## Cd2SSe [Pmm2], Hg at the Cd position (site 5 of 6), substitution level 1/16
optB88-vdW results
remark: doubtful: it includes the strain energy of another functional's geometry
ΔE_sub: 1.05 eV

## Cu3Au-type PtCu3, Er at the Pt position, substitution level 1/8
PBEsol results
remark: doubtful
ΔE_sub: 0.85 eV

## Ca-La-Bi compound CaLaBi6 [P4/mmm], In at the Bi position (next to 8 Bi and 4 Ca), substitution level 1/24
r²SCAN results
remark: doubtful
ΔE_sub: -0.06 eV

## Y-Pt-Al compound Y4PtAl3 [Pmm2], Ga at the Pt position, substitution level 1/4
PBEsol results
ΔE_sub: 1.19 eV